Computed values

monoclinic Ca<sub>2</sub>FePdO<sub>6</sub> [C2/m, #12] was studied in r2SCAN+U, where its mean atoms-in-molecules (AIM) basin volume for Ca equals 11.4 Å³, its mean atoms-in-molecules (AIM) basin volume for Fe equals 6.9 Å³, its mean atoms-in-molecules (AIM) basin volume for Pd equals 10.6 Å³ and its mean atoms-in-molecules (AIM) basin volume for O equals 12.0 Å³.
tetragonal Sr<sub>2</sub>AuGe [P4/mmm, #123] was studied in DFT-r2SCAN, where its mean atoms-in-molecules (AIM) basin volume for Sr equals 19.7 Å³, its mean atoms-in-molecules (AIM) basin volume for Au equals 35.3 Å³ and its mean atoms-in-molecules (AIM) basin volume for Ge equals 37.1 Å³.
orthorhombic BaSr<sub>2</sub>PbO<sub>5</sub> [Immm, #71] was studied in DFT-r2SCAN, where its mean atoms-in-molecules (AIM) basin volume for Ba equals 26.3 Å³, its mean atoms-in-molecules (AIM) basin volume for Sr equals 17.4 Å³, its mean atoms-in-molecules (AIM) basin volume for Pb equals 12.8 Å³ and its mean atoms-in-molecules (AIM) basin volume for O equals 16.0 Å³.
orthorhombic Co<sub>2</sub>Pt [Immm, #71] was studied in DFT-r2SCAN, where its mean atoms-in-molecules (AIM) basin volume for Co equals 10.3 Å³ and its mean atoms-in-molecules (AIM) basin volume for Pt equals 16.9 Å³.
Within DFT-r2SCAN, Zr6RhAl2 [P-62m] is found to have a mean atoms-in-molecules (AIM) basin volume for Zr of 18.5 Å³, a mean atoms-in-molecules (AIM) basin volume for Rh of 25.4 Å³ and a mean atoms-in-molecules (AIM) basin volume for Al of 24.9 Å³.
Within DFT-r2SCAN, rhombohedral CoPt<sub>4</sub> [R-3m, #166] is found to have a mean atoms-in-molecules (AIM) basin volume for Co of 10.4 Å³ and a mean atoms-in-molecules (AIM) basin volume for Pt of 15.6 Å³.
monoclinic Li<sub>5</sub>ScSn<sub>6</sub> [P2/m, #10] was studied in DFT-r2SCAN, where its mean atoms-in-molecules (AIM) basin volume for Li equals 3.8 Å³, its mean atoms-in-molecules (AIM) basin volume for Sc equals 13.2 Å³ and its mean atoms-in-molecules (AIM) basin volume for Sn equals 36.2 Å³.
Within r2SCAN+rVV10, monoclinic BaGa<sub>2</sub>SnSe<sub>6</sub> [C2/c, #15] is found to have a mean atoms-in-molecules (AIM) basin volume for Ba of 27.7 Å³, a mean atoms-in-molecules (AIM) basin volume for Ga of 14.5 Å³, a mean atoms-in-molecules (AIM) basin volume for Sn of 20.9 Å³ and a mean atoms-in-molecules (AIM) basin volume for Se of 34.8 Å³.
rhombohedral CaLaON [R3m, #160] was studied in DFT-r2SCAN, where its mean atoms-in-molecules (AIM) basin volume for Ca equals 12.7 Å³, its mean atoms-in-molecules (AIM) basin volume for La equals 19.3 Å³, its mean atoms-in-molecules (AIM) basin volume for O equals 16.5 Å³ and its mean atoms-in-molecules (AIM) basin volume for N equals 17.8 Å³.
Within DFT-r2SCAN, tetragonal V<sub>5</sub>CrRu<sub>2</sub> [I4/mmm, #139] is found to have a mean atoms-in-molecules (AIM) basin volume for V of 10.9 Å³, a mean atoms-in-molecules (AIM) basin volume for Cr of 13.7 Å³ and a mean atoms-in-molecules (AIM) basin volume for Ru of 18.0 Å³.
Within DFT-r2SCAN, cubic Sc<sub>6</sub>In<sub>2</sub>BO [Fm-3m, #225] is found to have a mean atoms-in-molecules (AIM) basin volume for Sc of 12.4 Å³, a mean atoms-in-molecules (AIM) basin volume for In of 40.2 Å³, a mean atoms-in-molecules (AIM) basin volume for B of 20.3 Å³ and a mean atoms-in-molecules (AIM) basin volume for O of 13.0 Å³.
Within DFT-r2SCAN, SrPd2GaSn [P4/nmm] is found to have a mean atoms-in-molecules (AIM) basin volume for Sr of 19.1 Å³, a mean atoms-in-molecules (AIM) basin volume for Pd of 23.8 Å³, a mean atoms-in-molecules (AIM) basin volume for Ga of 18.1 Å³ and a mean atoms-in-molecules (AIM) basin volume for Sn of 24.0 Å³.
triclinic RbSn<sub>2</sub>VF<sub>8</sub> [P-1, #2] was studied in r2SCAN+U+rVV10, where its mean atoms-in-molecules (AIM) basin volume for Rb equals 25.6 Å³, its mean atoms-in-molecules (AIM) basin volume for Sn equals 23.0 Å³, its mean atoms-in-molecules (AIM) basin volume for V equals 7.8 Å³ and its mean atoms-in-molecules (AIM) basin volume for F equals 14.4 Å³.
Cs3NaTi2Cl9 [C2/m] was studied in r2SCAN+U+rVV10, where its mean atoms-in-molecules (AIM) basin volume for Cs equals 35.4 Å³, its mean atoms-in-molecules (AIM) basin volume for Na equals 8.6 Å³, its mean atoms-in-molecules (AIM) basin volume for Ti equals 10.6 Å³ and its mean atoms-in-molecules (AIM) basin volume for Cl equals 30.1 Å³.
Within r2SCAN+U, KScPuCl6 [P-31c] is found to have a mean atoms-in-molecules (AIM) basin volume for K of 22.4 Å³, a mean atoms-in-molecules (AIM) basin volume for Sc of 10.1 Å³, a mean atoms-in-molecules (AIM) basin volume for Pu of 23.7 Å³ and a mean atoms-in-molecules (AIM) basin volume for Cl of 35.5 Å³.
PaPuO4 [R-3m] was studied in r2SCAN+U, where its mean atoms-in-molecules (AIM) basin volume for Pa equals 15.0 Å³, its mean atoms-in-molecules (AIM) basin volume for Pu equals 17.2 Å³ and its mean atoms-in-molecules (AIM) basin volume for O equals 12.4 Å³.
Fr6At2Br3 [C2/m] was studied in r2SCAN+rVV10, where its mean atoms-in-molecules (AIM) basin volume for Fr equals 53.9 Å³, its mean atoms-in-molecules (AIM) basin volume for At equals 70.8 Å³ and its mean atoms-in-molecules (AIM) basin volume for Br equals 50.3 Å³.
Within DFT-r2SCAN, rhombohedral Y<sub>3</sub>PdPt<sub>8</sub> [R3m, #160] is found to have a mean atoms-in-molecules (AIM) basin volume for Y of 14.3 Å³, a mean atoms-in-molecules (AIM) basin volume for Pd of 18.9 Å³ and a mean atoms-in-molecules (AIM) basin volume for Pt of 19.5 Å³.
Within r2SCAN+rVV10, FrBaSb [Pnma] is found to have a mean atoms-in-molecules (AIM) basin volume for Fr of 47.9 Å³, a mean atoms-in-molecules (AIM) basin volume for Ba of 33.2 Å³ and a mean atoms-in-molecules (AIM) basin volume for Sb of 63.3 Å³.
Within r2SCAN+rVV10, monoclinic GdInI<sub>6</sub> [C2, #5] is found to have a mean atoms-in-molecules (AIM) basin volume for Gd of 18.2 Å³, a mean atoms-in-molecules (AIM) basin volume for In of 17.7 Å³ and a mean atoms-in-molecules (AIM) basin volume for I of 48.7 Å³.
monoclinic Ca<sub>2</sub>Ir<sub>2</sub>Ge<sub>2</sub>C [C2/m, #12] was studied in DFT-r2SCAN, where its mean atoms-in-molecules (AIM) basin volume for Ca equals 13.4 Å³, its mean atoms-in-molecules (AIM) basin volume for Ir equals 22.9 Å³, its mean atoms-in-molecules (AIM) basin volume for Ge equals 21.0 Å³ and its mean atoms-in-molecules (AIM) basin volume for C equals 12.7 Å³.
Within DFT-r2SCAN, cubic Li<sub>7</sub>Mg [Fm-3m, #225] is found to have a mean atoms-in-molecules (AIM) basin volume for Li of 4.8 Å³ and a mean atoms-in-molecules (AIM) basin volume for Mg of 132.7 Å³.
Within r2SCAN+rVV10, AgPtSe4 [Imma] is found to have a mean atoms-in-molecules (AIM) basin volume for Ag of 20.0 Å³, a mean atoms-in-molecules (AIM) basin volume for Pt of 17.4 Å³ and a mean atoms-in-molecules (AIM) basin volume for Se of 26.6 Å³.
Within DFT-r2SCAN, rhombohedral ZrSn(BO<sub>3</sub>)<sub>2</sub> [R-3, #148] is found to have a mean atoms-in-molecules (AIM) basin volume for Zr of 10.0 Å³, a mean atoms-in-molecules (AIM) basin volume for Sn of 19.6 Å³, a mean atoms-in-molecules (AIM) basin volume for B of 1.6 Å³ and a mean atoms-in-molecules (AIM) basin volume for O of 14.8 Å³.